First-principles data

Sr2H2BrI (space group P4mm), Cl substituting for Br, 1 in 4 by HSE06 -> calculated largest spacing between adjacent energy levels near the Fermi level 4.547 eV, calculated energy of the lowest unoccupied state relative to the highest occupied state 4.547 eV